Computed values

La2Pd4Zn5 intermetallic (Fmmm) was studied in r2SCAN, where its elastic stiffness constant C11 equals 138 GPa, its elastic stiffness constant C12 equals 74.7 GPa, its elastic stiffness constant C13 equals 87.6 GPa, its elastic stiffness constant C22 equals 123 GPa, its elastic stiffness constant C23 equals 85.1 GPa and its elastic stiffness constant C33 equals 147 GPa.

CsMgScF6 (Imma) was studied in r2SCAN, where its elastic stiffness constant C44 equals 30.6 GPa, its elastic stiffness constant C55 equals 36.8 GPa and its elastic stiffness constant C66 equals 30.2 GPa.

Within r2SCAN, Zr8O3N (C2/m) is found to have an elastic stiffness constant C46 of -31.3 GPa.

Within r2SCAN, CaNbO3 (Pnma) is found to have an elastic stiffness constant C44 of 64.5 GPa, an elastic stiffness constant C55 of 111 GPa and an elastic stiffness constant C66 of 76.1 GPa.

half-Heusler HfCoSb was studied in r2SCAN, where its elastic stiffness constant C11 equals 301 GPa, its elastic stiffness constant C12 equals 79.1 GPa and its elastic stiffness constant C44 equals 80.5 GPa.

Nd7Pt3 intermetallic (P63mc) was studied in r2SCAN, where its elastic stiffness constant C11 equals 83.8 GPa, its elastic stiffness constant C12 equals 52.1 GPa, its elastic stiffness constant C13 equals 40.2 GPa, its elastic stiffness constant C33 equals 71.9 GPa and its elastic stiffness constant C44 equals 16.0 GPa.

LaYPd2As2 (P-3m1) was studied in r2SCAN, where its elastic stiffness constant C11 equals 197 GPa, its elastic stiffness constant C12 equals 105 GPa, its elastic stiffness constant C13 equals 59.3 GPa, its elastic stiffness constant C33 equals 135 GPa, its elastic stiffness constant C44 equals 36.6 GPa and its elastic stiffness constant C14 equals 9.2 GPa.

Within r2SCAN, Mn3Rh4Zn (Pmmm) is found to have an elastic stiffness constant C11 of 265 GPa, an elastic stiffness constant C12 of 150 GPa, an elastic stiffness constant C13 of 143 GPa, an elastic stiffness constant C22 of 306 GPa, an elastic stiffness constant C23 of 93.8 GPa and an elastic stiffness constant C33 of 299 GPa.

lanthanum indium tin nitride (La4InSnN) (Cmcm) was studied in r2SCAN, where its elastic stiffness constant C11 equals 109 GPa, its elastic stiffness constant C12 equals 38.2 GPa, its elastic stiffness constant C13 equals 29.4 GPa, its elastic stiffness constant C22 equals 73.0 GPa, its elastic stiffness constant C23 equals 37.3 GPa and its elastic stiffness constant C33 equals 109 GPa.

C4H8N2O2S (P-1) was studied in r2SCAN+rVV10, where its elastic stiffness constant C44 equals 4.3 GPa, its elastic stiffness constant C55 equals 4.1 GPa, its elastic stiffness constant C66 equals 11.9 GPa, its elastic stiffness constant C14 equals -1.9 GPa, its elastic stiffness constant C15 equals 1.5 GPa and its elastic stiffness constant C16 equals 4.8 GPa.

Within r2SCAN, tantalum carbide (Ta4C3) (C2/m) is found to have an elastic stiffness constant C11 of 510 GPa, an elastic stiffness constant C12 of 178 GPa, an elastic stiffness constant C13 of 194 GPa, an elastic stiffness constant C22 of 524 GPa, an elastic stiffness constant C23 of 168 GPa and an elastic stiffness constant C33 of 520 GPa.

Within r2SCAN+rVV10, Ca5As8 (C2/m) is found to have an elastic stiffness constant C44 of 39.3 GPa, an elastic stiffness constant C55 of 41.1 GPa, an elastic stiffness constant C66 of 34.5 GPa, an elastic stiffness constant C15 of -9.6 GPa, an elastic stiffness constant C25 of 12.1 GPa and an elastic stiffness constant C35 of 0.5 GPa.

La2CuAl7 intermetallic (P4mm) was studied in r2SCAN, where its elastic stiffness constant C11 equals 134 GPa, its elastic stiffness constant C12 equals 40.5 GPa, its elastic stiffness constant C13 equals 57.5 GPa, its elastic stiffness constant C33 equals 136 GPa, its elastic stiffness constant C44 equals 61.1 GPa and its elastic stiffness constant C66 equals 56.4 GPa.

yttrium gallium germanide (Y3Ga2Ge2) (C2/m) was studied in r2SCAN, where its elastic stiffness constant C11 equals 171 GPa, its elastic stiffness constant C12 equals 45.9 GPa, its elastic stiffness constant C13 equals 29.8 GPa, its elastic stiffness constant C22 equals 147 GPa, its elastic stiffness constant C23 equals 56.5 GPa and its elastic stiffness constant C33 equals 157 GPa.

C12H16NiO2S8 (P-1) was studied in r2SCAN+rVV10, where its elastic stiffness constant C11 equals 21.9 GPa, its elastic stiffness constant C12 equals 5.2 GPa, its elastic stiffness constant C13 equals 9.9 GPa, its elastic stiffness constant C22 equals 21.8 GPa, its elastic stiffness constant C23 equals 11.2 GPa and its elastic stiffness constant C33 equals 20.1 GPa.

Ba5Bi2O2 (C2/m) was studied in r2SCAN+rVV10, where its elastic stiffness constant C44 equals 27.2 GPa, its elastic stiffness constant C55 equals 17.2 GPa, its elastic stiffness constant C66 equals 6.8 GPa, its elastic stiffness constant C15 equals 5.6 GPa, its elastic stiffness constant C25 equals 3.5 GPa and its elastic stiffness constant C35 equals -3.0 GPa.